Simulation summary

When GeTe [Cmcm, No. 63] is calculated with r²SCAN+D3(BJ), the crystallographic density Dx is 5.382 g/cm^3, the mean nearest-neighbor separation is 2.556 Å, the cell parameter a is 3.937 Å, the unit-cell parameter b is 14.76 Å, the c-axis length is 4.252 Å and the ⟨dNN⟩ (Ge site, 4-fold coordination) is 2.556 Å. Experiment gives GeTe (R3m) a density of 6.14 g/cm³.
When PtB3 [P-6m2, No. 187] is calculated with DFT (r2SCAN), the crystallographic density Dx is 10.64 g/cm^3, the mean nearest-neighbor separation is 1.829 Å, the cell parameter a is 2.971 Å, the c-axis length is 4.644 Å and the ⟨dNN⟩ (Pt site, 8-fold coordination) is 2.310 Å.
When Sc3Co6AlIn2 [C2/m, No. 12] is calculated with DFT (r2SCAN), the crystallographic density Dx is 7.326 g/cm^3, the mean nearest-neighbor separation is 2.587 Å, the cell parameter a is 8.707 Å, the unit-cell parameter b is 5.966 Å, the c-axis length is 6.746 Å and the angle between the a and c axes of the conventional cell is 105.4 deg.
When Mg3PtZn2 [P4/mmm, No. 123] is calculated with DFT (r2SCAN), the crystallographic density Dx is 6.616 g/cm^3, the mean nearest-neighbor separation is 2.770 Å, the cell parameter a is 3.288 Å, the c-axis length is 9.256 Å and the ⟨dNN⟩ (Zn site, 14-fold coordination) is 3.002 Å.
When NiIn2 [Fm-3m, No. 225] (biaxial ε∥ = +1%, (001) plane) is calculated with DFT (r2SCAN), the crystallographic density Dx is 8.074 g/cm^3, the mean nearest-neighbor separation is 2.681 Å, the shortest bond length from Ni to its first coordination sphere is 2.681 Å, the d_max from Ni to its first coordination shell is 2.681 Å and the (001) out-of-plane strain is -0.752 %.
We ran DFT (r2SCAN) on LaTlSe2 [P63/mmc] and found that its crystallographic density Dx is 6.418 g/cm^3, its mean nearest-neighbor separation is 3.112 Å, its cell parameter a is 4.401 Å, its c-axis length is 15.46 Å and its ⟨dNN⟩ (La site, 6-fold coordination) is 3.022 Å.
We ran DFT (r2SCAN) on IrNi2GaB [P4/mmm] and found that its crystallographic density Dx is 11.02 g/cm^3, its mean nearest-neighbor separation is 2.090 Å, its cell parameter a is 3.823 Å, its c-axis length is 4.025 Å and its ⟨dNN⟩ (Ga site, 12-fold coordination) is 2.751 Å.
We ran DFT (r2SCAN) on RbNaCa2P2 [P4mm] and found that its crystallographic density Dx is 2.248 g/cm^3, its mean nearest-neighbor separation is 2.927 Å, its cell parameter a is 5.032 Å, its c-axis length is 7.307 Å and its ⟨dNN⟩ (Ca site, 4-fold coordination) is 2.873 Å.
When BaCoSiO6 [P312, No. 149] is calculated with DFT (r2SCAN) (remark: not the ground state), the crystallographic density Dx is 4.593 g/cm^3, the mean nearest-neighbor separation is 1.876 Å, the cell parameter a is 4.802 Å, the c-axis length is 5.799 Å and the ⟨dNN⟩ (Co site, 6-fold coordination) is 1.825 Å.
We ran hybrid DFT (HSE06) on BaSrCa2O4 [Cmmm] and found that its crystallographic density Dx is 4.589 g/cm^3, its mean nearest-neighbor separation is 2.527 Å, its cell parameter a is 7.243 Å, its unit-cell parameter b is 10.21 Å, its c-axis length is 3.611 Å and its average distance d_avg from Sr to the 6 nearest atoms is 2.501 Å.
When Li2CdI4 [C2/m, No. 12] is calculated with hybrid DFT (HSE06), the crystallographic density Dx is 4.322 g/cm^3, the mean nearest-neighbor separation is 2.780 Å, the cell parameter a is 14.56 Å, the unit-cell parameter b is 4.418 Å, the c-axis length is 7.756 Å and the angle between the a and c axes of the conventional cell is 102.6 deg.
When AuAlS2 [I-42d, No. 122] is calculated with hybrid DFT (HSE06), the crystallographic density Dx is 5.721 g/cm^3, the mean nearest-neighbor separation is 2.329 Å, the cell parameter a is 5.622 Å, the c-axis length is 10.58 Å and the average distance d_avg from Au to the 4 nearest atoms is 2.524 Å.
We ran DFT (r2SCAN) on Ti3Ta2NbMn3Ru3 [Cmm2, No. 35] and found that its crystallographic density Dx is 10.29 g/cm^3, its mean nearest-neighbor separation is 2.626 Å, its cell parameter a is 4.328 Å, its unit-cell parameter b is 12.98 Å, its c-axis length is 6.123 Å and its average distance d_avg from Nb to the 14 nearest atoms is 2.834 Å.
We ran DFT (r2SCAN) on KIn2 [Imma, No. 74] and found that its crystallographic density Dx is 4.666 g/cm^3, its mean nearest-neighbor separation is 3.184 Å, its cell parameter a is 5.092 Å, its unit-cell parameter b is 8.674 Å, its c-axis length is 8.662 Å and its ⟨dNN⟩ (K site, 14-fold coordination) is 3.776 Å.
When SrCrO4 [I4_1/amd, No. 141] is calculated with DFT (r2SCAN), the crystallographic density Dx is 3.618 g/cm^3, the mean nearest-neighbor separation is 1.804 Å, the cell parameter a is 7.559 Å, the c-axis length is 6.543 Å and the ⟨dNN⟩ (Sr site, 8-fold coordination) is 2.582 Å. When SrCrO4 (monoclinic, P21/c) is measured, the density is 3.895 g/cm³ (288 K).
When Na2CdSnSe4 [I-4] is calculated with DFT (r2SCAN), the crystallographic density Dx is 4.028 g/cm^3, the mean nearest-neighbor separation is 2.641 Å, the cell parameter a is 6.751 Å, the c-axis length is 10.73 Å and the average distance d_avg from Se to the 4 nearest atoms is 2.746 Å.
We ran DFT (r2SCAN) on ZrTiW2Si2 [P4mm, No. 99] and found that its crystallographic density Dx is 9.475 g/cm^3, its mean nearest-neighbor separation is 2.658 Å, its cell parameter a is 3.727 Å, its c-axis length is 7.101 Å and its ⟨dNN⟩ (W site, 8-fold coordination) is 2.643 Å.
When Ca2FeO3 [Immm] is calculated with hybrid DFT (HSE06) (remark: not the ground state), the crystallographic density Dx is 4.086 g/cm^3, the mean nearest-neighbor separation is 2.246 Å, the cell parameter a is 5.735 Å, the unit-cell parameter b is 9.713 Å, the c-axis length is 5.735 Å and the angle between the a and c axes of the conventional cell is 110.6 deg.
When B2PAs [Pmc21] is calculated with DFT (r2SCAN), the crystallographic density Dx is 4.190 g/cm^3, the mean nearest-neighbor separation is 1.985 Å, the cell parameter a is 3.276 Å, the unit-cell parameter b is 5.678 Å, the c-axis length is 5.434 Å and the ⟨dNN⟩ (B site, 4-fold coordination) is 2.018 Å.
When TiWCAs [P6_3mc, No. 186] is calculated with DFT (r2SCAN), the crystallographic density Dx is 10.01 g/cm^3, the mean nearest-neighbor separation is 2.268 Å, the cell parameter a is 3.234 Å, the c-axis length is 11.67 Å and the ⟨dNN⟩ (W site, 3-fold coordination) is 2.160 Å.
When Mg2Ag4Si2Se5S3 [P1] is calculated with DFT (PBEsol), the crystallographic density Dx is 4.626 g/cm^3, the mean nearest-neighbor separation is 2.317 Å, the cell parameter a is 6.691 Å, the unit-cell parameter b is 7.064 Å, the c-axis length is 7.803 Å and the mean nearest-neighbor distance dNN(Se) is 2.286 Å.
When CaVPt2Sn [I-4m2, No. 119] is calculated with DFT (r2SCAN), the crystallographic density Dx is 9.979 g/cm^3, the mean nearest-neighbor separation is 2.724 Å, the cell parameter a is 4.149 Å, the c-axis length is 11.60 Å and the ⟨dNN⟩ (V site, 8-fold coordination) is 2.779 Å.
We ran DFT (r2SCAN) on Mg3Cu4S5Se2 [R3m, No. 160] and found that its crystallographic density Dx is 3.762 g/cm^3, its mean nearest-neighbor separation is 2.335 Å, its cell parameter a is 3.831 Å, its c-axis length is 67.23 Å and its ⟨dNN⟩ (Cu site, 4-fold coordination) is 2.302 Å.
When Sc4Y3N7 [Immm, No. 71] is calculated with DFT (r2SCAN), the crystallographic density Dx is 5.042 g/cm^3, the mean nearest-neighbor separation is 2.286 Å, the cell parameter a is 3.294 Å, the unit-cell parameter b is 4.703 Å, the c-axis length is 23.15 Å and the ⟨dNN⟩ (Y site, 6-fold coordination) is 2.384 Å.